DFT results

Task: estimate the PET-MAD-S 1.6 (machine-learned potential) result for In2YN3 [P-3m1, #164] (at the lattice parameters of YSc2N3).
Answer: elastic constant C44 104.0 GPa, Poisson's ratio (Hill average) 0.284, longitudinal speed of sound in a polycrystal 6.997 km/s, transverse speed of sound in a polycrystal 3.842 km/s and elastic Debye temperature 551.0 K

Q: What does GFN1-xTB (tight binding) give for Nb3ReS8 [R3m]?
A: The elastic constant C44 is 11.07 GPa.

Task: estimate the PET-OMat-S (machine-learned potential) result for FeCdSr2O4 [I4/mmm, #139].
Answer: elastic constant C44 36.29 GPa

Task: estimate the MACE-MPA-0 (machine-learned potential) result for Ga2In3Sb4As [R3m, #160].
Answer: elastic constant C44 16.83 GPa, Poisson's ratio (Hill average) 0.303, Vickers hardness (empirical estimate) 3.000 GPa, longitudinal speed of sound in a polycrystal 3.623 km/s, transverse speed of sound in a polycrystal 1.924 km/s and elastic Debye temperature 200.9 K

Q: What does EAM (force field) give for NiCo2W3 [P-3m1, #164]?
A: The elastic constant C44 is 26.09 GPa.

Experiment gives unstrained WC (P-6m2) a Poisson's ratio of 0.21 (ceramic).
Q: What does PET-MAD-S 1.6 (machine-learned potential) give for WC [P63mc] (on the lattice of WN)?
A: The elastic constant C44 is 6.18 GPa and the Poisson's ratio (Hill average) is 0.411.

Q: What does MACE-MPA-0 (machine-learned potential) give for ordered Sc0.5Ga0.5N [P3m1, #156]?
A: The elastic constant C44 is 34.99 GPa, the Poisson's ratio (Hill average) is 0.321, the longitudinal speed of sound in a polycrystal is 5.988 km/s, the transverse speed of sound in a polycrystal is 3.075 km/s and the elastic Debye temperature is 435.1 K.

Q: What does PET-MAD-S 1.6 (machine-learned potential) give for ZnK2F2Cl2 [I4/mmm, #139]?
A: The elastic constant C44 is 7.74 GPa.

Q: What does Stillinger-Weber (force field) give for Zn3SSeTe [P3m1, #156]?
A: The elastic constant C44 is 28.25 GPa, the Poisson's ratio (Hill average) is 0.331, the longitudinal speed of sound in a polycrystal is 5.276 km/s, the transverse speed of sound in a polycrystal is 2.653 km/s and the elastic Debye temperature is 307.9 K.

As measured, CuCl (sphalerite, F-43m) has a Debye temperature of 240 K (300 K). As measured, CuCl (zincblende, F-43m) has a Poisson's ratio of 0.396 (Hill average from single-crystal stiffnesses, ultrasonic pulse), a longitudinal speed of sound of 3.512 km/s (Hill average from single-crystal stiffnesses, ultrasonic pulse) and a transverse speed of sound of 1.456 km/s (Hill average from single-crystal stiffnesses, ultrasonic pulse).
Q: What does SevenNet-l3i5 (machine-learned potential) give for β-copper(I) chloride?
A: The elastic constant C44 is 8.60 GPa, the Poisson's ratio (Hill average) is 0.409, the longitudinal speed of sound in a polycrystal is 3.908 km/s, the transverse speed of sound in a polycrystal is 1.532 km/s and the elastic Debye temperature is 191.5 K.

Q: What does SevenNet-l3i5 (machine-learned potential) give for YFeAsS [P4/nmm, #129] (remark: doubtful: it relaxed to a cell whose proportions differ from the given one's by over 8%)?
A: The elastic constant C44 is 41.60 GPa.

Task: estimate the MACE-MPA-0 (machine-learned potential) result for Lu2GaAlO6 [R3].
Answer: elastic constant C44 73.57 GPa, Poisson's ratio (Hill average) 0.310, longitudinal speed of sound in a polycrystal 6.063 km/s, transverse speed of sound in a polycrystal 3.181 km/s and elastic Debye temperature 469.7 K